Computed values

tetragonal caesium superoxide by r2SCAN0 -> calculated energy band gap 3.4 eV
B4 Be4 Na2 O11 [#1] by vdW-DF3-opt2 -> lattice parameter along the a axis 8.876 Å, lattice parameter b 12.718 Å, lattice parameter c 15.285 Å, α 89.99 deg, angle between the a and c axes 89.99 deg, γ 69.46 deg
calcite-type vanadium(III) borate by DFT-r2SCAN -> E_form -2.6 eV/atom
calcite-type FeBO3 [R-3c], on the r2SCAN+U structure by DFT-HSE06 -> calculated Eg^dir 3.67 eV
Heusler Ru2TiSn [Fm-3m] by PBE0 -> average volume per atom 15 Å3/atom
bixbyite scandium(III) oxide by PBE0 -> E_form -3.8 eV/atom; vs measured: formation enthalpy = -455.4 kcal/mol, or -3.95 eV/atom (298 K)
Hf5 Sn3 [#193] by BEEF-vdW, with its ensemble's spread -> E_form -0.3 eV/atom
Ag2 Y1 [#139] by BLYP -> average volume per atom 23 Å3/atom
eulytine-type BGO by SCAN -> G (polycrystalline average) 45.4 GPa, isotropic Young's modulus 109 GPa, Poisson coefficient ν in the isotropic approximation 0.201, C11 125 GPa, C12 28.7 GPa, C13 28.7 GPa; vs measured: C11 = 115.8 GPa (single crystal, 298 K), C12 = 27 GPa (single crystal, 298 K)
Ga1 Ti2 [#194] by r2SCAN+D4 -> local spin moment on Ti 1.03 μ_B
Ag2 Lu1 [#139] by PBE+D3 -> E_form -0.3 eV/atom
zinc-blende boron monophosphide by revTPSS -> C33 341 GPa, C44 188 GPa, C66 188 GPa; vs measured: C44 = 160 GPa (293 K)